DFT results

At the r²SCAN+rVV10 level, tetragonal (P42/nmc) HfO2 with Y on 12.5% of the cation sites and compensating vacancies on 3.12% of the O sites (clamped to the polar phase's (001) plane at 0% biaxial strain, in its own lowest orientation, one quasi-random Hf28Y4O62 cell) (remark: not checked against measurements; the tetragonal cell is distorted, and is tetragonal only on average) shows a computed E_gap (counting any defect levels) of 4.79 eV. At the HSE06 on r²SCAN+rVV10 geometries level, non-polar orthorhombic (Pbcn) HfO2 with In on 6.25% of the cation sites and Ta on 6.25% of the cation sites (stress-free, one quasi-random Hf28In2Ta2O64 cell) (remark: not checked against measurements) shows a computed E_gap (counting any defect levels) of 5.89 eV. According to r²SCAN+rVV10, rock-salt GaN doped with 4.17 at.% Lu (cation basis) (zero stress, one Ga46Lu2N48 special quasirandom structure (SQS)) (remark: the same calculation in HSE06 missed its lab check) has a computed E_gap (counting any defect levels) of 1.04 eV. According to HSE06 on r²SCAN+rVV10 geometries, TiO2 in the rutile structure with Hf occupying 1 of the Ti sites in 8 formula units ((110) epi layer, fully strained to MoO2, sp. gr. C1m1) (remark: not checked against measurements; for one orientation of the dopants) has a computed E_gap of 3.70 eV. At the HSE06 on r²SCAN+rVV10 geometries level, non-polar orthorhombic (Pbcn) ZrO2 with In on 12.5% of the cation sites and Ta on 12.5% of the cation sites (stress-free, one quasi-random Zr24In4Ta4O64 cell) (remark: not checked against measurements) shows a computed E_gap (counting any defect levels) of 5.55 eV. At the HSE06 on r²SCAN+rVV10 geometries level, Ge-doped wurtzite Al0.75Sc0.25N with Ge on 18.8% of cation sites and charge-compensating vacancies on 6.25% of cation sites (zero stress, single Al24Sc12Ge9N48 SQS, homogeneous polarization switching via the nonpolar h-BN-like phase) shows a computed E_gap (at the transition state) of 3.22 eV. At the HSE06 on r²SCAN+rVV10 geometries level, layered hexagonal (held flat) GaN with Zn on 4.17% of the cation sites and O on 4.17% of the anion sites (stress-free, one quasi-random Ga46Zn2N46O2 cell) (remark: this method missed its lab check) shows a computed E_gap (counting any defect levels) of 2.68 eV. According to HSE06 on r²SCAN+rVV10 geometries, antipolar orthorhombic (Pbca) ZrO2 with Sc on 3.12% of the cation sites and Nb on 3.12% of the cation sites (stress-free, one quasi-random Zr30ScNbO64 cell) (remark: not checked against measurements) has a computed E_gap (counting any defect levels) of 4.71 eV. At the hybrid DFT (HSE06) level, 6.25 cat.% Ge-doped tetragonal Hf0.5Zr0.5O2 (P42/nmc) with 3.12% uncompensated O vacancies per O site (zero stress, one Hf15Zr15Ge2O62 special quasirandom structure (SQS)) (remark: not checked against measurements; the tetragonal cell is distorted, and is tetragonal only on average) shows a computed E_gap (counting any defect levels) of 3.98 eV. According to HSE06 on r²SCAN+rVV10 geometries, Pca2₁ ZrO2 with 18.8% Bi on cation sites, compensated by vacancies on 4.69% of O sites (no applied stress, one quasirandom Zr26Bi6O61 supercell, single-domain homogeneous reversal, Pbcm-mediated, O crossing from one side of the cation planes to the other) (remark: a more distorted form of the stress-free polar phase is lower) has a computed E_gap (at the transition state) of 3.61 eV. At the HSE06 on r²SCAN+rVV10 geometries level, an α-In2Se3-type monolayer of In2Se3 (relaxed from a polar start, fourfold metal below and sixfold above) (remark: not checked against measurements; another form is lower than the polar one) shows a computed E_gap of 1.56 eV. According to r²SCAN+rVV10, GdScO3 perovskite ((001) film, -2% epitaxial strain, P21/m structure) (remark: not checked against measurements; 4f levels left out) has a computed E_gap of 4.97 eV. According to HSE06 on r²SCAN+rVV10 geometries, zb-Al0.67Sc0.33N:In with In on 4.17% of cation sites (zero stress, one Al30Sc16In2N48 special quasirandom structure (SQS)) (remark: this method missed its lab check) has a computed E_gap (counting any defect levels) of 4.04 eV. According to HSE06 on r²SCAN+rVV10 geometries, polar orthorhombic (Pca21) HfO2 with Sc on 6.25% of the cation sites and compensating vacancies on 1.56% of the O sites ((111) film at -1% biaxial strain, one quasi-random Hf30Sc2O63 cell) (remark: not checked against measurements) has a computed E_gap (counting any defect levels) of 5.03 eV. According to DFT-LDA, zb-GaN:Er with Er on 4.17% of cation sites (zero stress, one Ga46Er2N48 special quasirandom structure (SQS)) (remark: the same calculation in HSE06 missed its lab check; 4f levels left out) has a computed E_gap (counting any defect levels) of 1.99 eV. At the hybrid DFT (HSE06) level, Sc-doped polar orthorhombic (Pca2_1) Hf0.5Zr0.5O2 with Sc on 6.25% of cation sites, compensating vacancies on 1.56% and uncompensated vacancies on 1.56% of the O sites (zero stress, one Hf15Zr15Sc2O62 special quasirandom structure (SQS)) (remark: not checked against measurements) shows a computed E_gap (counting any defect levels) of 2.22 eV. According to HSE06 on r²SCAN+rVV10 geometries, Hf/C co-doped AlN (8.33% Hf on metal sites, 8.33% C on anion sites) constrained to the flat-layered hexagonal geometry (zero stress, one Al44Hf4C4N44 special quasirandom structure (SQS)) (remark: this method missed its lab check) has a computed E_gap (counting any defect levels) of 3.55 eV. According to HSE06 on r²SCAN+rVV10 geometries, lutetium-doped GaN, hexagonal BN-like polymorph with planarity enforced, 16.7% cation-site doping (εxx = εyy = -2% referred to the wurtzite phase's (0001) plane, one SQS realization, Ga40Lu8N48) (remark: this method missed its lab check) has a computed E_gap (counting any defect levels) of 2.97 eV. According to DD-PBE0 on r²SCAN+rVV10 geometries, Zr-alloyed anatase TiO2 with 1 Zr on the Ti sublattice per 8 formula units ((001) film, 0% epitaxial strain, P-42m structure) (remark: not checked against measurements) has a computed E_gap of 3.56 eV. At the DFT (PBEsol) level, polar orthorhombic (Pca21) ZrO2 with Al on 6.25% of the cation sites and compensating vacancies on 1.56% of the O sites (clamped to the polar phase's (111) plane at +2% biaxial strain, in its own lowest orientation, one quasi-random Zr30Al2O63 cell) (remark: not checked against measurements; the best-oriented polar phase is strongly distorted) shows a computed E_gap (counting any defect levels) of 3.53 eV. According to HSE06 on r²SCAN+rVV10 geometries, In,Nb-codoped polar orthorhombic ZrO2 (Pca2₁) with 3.12% In and 3.12% Nb on the cation sites (zero pressure, single Zr30InNbO64 SQS realization, uniform (no nucleation or domain walls) switching through the tetragonal phase) has a computed E_gap (at the transition state) of 4.88 eV. At the DD-PBE0 on r²SCAN+rVV10 geometries level, rutile-phase TiO2 containing 2 Al in place of Ti and 1 vacant O site per 8 formula units (film orientation: (110), biaxial strain: -2%, space group: Cm, configuration: lowest in energy found) (remark: not checked against measurements) shows a computed E_gap of 3.86 eV. At the HSE06 on r²SCAN+rVV10 geometries level, monolayer H-WTe2 on a polar monolayer of α-In2Se3 (2×2 on √3×√3 cells, rotated by 30°, the polar layer strained to fit, the polar layer's dipole towards H-WTe2, which lies on its fourfold side) (remark: not checked against measurements) shows a computed E_gap of 1.00 eV. At the DFT (r2SCAN) level, Pca2₁ Hf0.5Zr0.5O2 with 6.25% Ga on cation sites, compensated by vacancies on 1.56% of O sites (Hf15Zr15Ga2O63 SQS supercell, one configuration, matched to the polar phase's (111) plane at -1% biaxial strain, own lowest-energy orientation) (remark: not checked against measurements) shows a computed E_gap (counting any defect levels) of 4.10 eV. According to HSE06 on r²SCAN+rVV10 geometries, wurtzite AlN with Mg on 16.7% of the cation sites and Hf on 16.7% of the cation sites ((0001) film at +1% biaxial strain, one quasi-random Al32Mg8Hf8N48 cell) (remark: this method missed its lab check) has a computed E_gap (counting any defect levels) of 3.39 eV. According to HSE06 on r²SCAN+rVV10 geometries, RP Sr3Ti2O7 ((001) film, -0.5% epitaxial strain, I4/mmm structure) (remark: not checked against measurements) has a computed E_gap of 3.51 eV. According to HSE06 on r²SCAN+rVV10 geometries, wurtzite GaN alloyed with Sc at 33.3% of the cation sites ((0001)-oriented film at -1% biaxial strain, single Ga32Sc16N48 special quasirandom structure, lowest unconstrained polarization-switching path found for 48 formula units) has a computed E_gap (at the transition state) of 3.44 eV. According to DFT (PBEsol), strontium-doped Zn0.67Mg0.33O, hexagonal BN-like polymorph with planarity enforced, 8.33% cation-site doping (zero stress, one Zn28Mg16Sr4O48 special quasirandom structure (SQS)) (remark: the same calculation in HSE06 missed its lab check) has a computed E_gap (counting any defect levels) of 1.42 eV. At the DFT (r2SCAN) level, Ce-alloyed polar Pca2₁ ZrO2 with Ce on 6.25% of cation sites ((001) film, biaxial strain ε = 0%, one quasi-random cation arrangement in a Zr30Ce2O64 cell) (remark: not checked against measurements) shows a computed E_gap (counting any defect levels) of 2.33 eV. At the r²SCAN+rVV10 level, wurtzite Al0.67Sc0.33N with B on 8.33% of the cation sites ((0001) film at -2% biaxial strain, one quasi-random Al28Sc16B4N48 cell) (remark: the same calculation in HSE06 missed its lab check) shows a computed E_gap (counting any defect levels) of 2.94 eV. According to HSE06 on r²SCAN+rVV10 geometries, lutetium-doped AlN, hexagonal BN-like polymorph with planarity enforced, 33.3% cation-site doping (εxx = εyy = -2% referred to the wurtzite phase's (0001) plane, one SQS realization, Al32Lu16N48) (remark: this method missed its lab check) has a computed E_gap (counting any defect levels) of 2.94 eV. According to DFT-LDA, ZrO2 + 6.25 at.% Sc (cation basis), orthorhombic Pbca, antipolar, with 1.56% of O sites empty to balance the dopant charge (Zr30Sc2O63 SQS supercell, one configuration, matched to the polar phase's (111) plane at +2% biaxial strain, own lowest-energy orientation) (remark: not checked against measurements) has a computed E_gap (counting any defect levels) of 3.50 eV.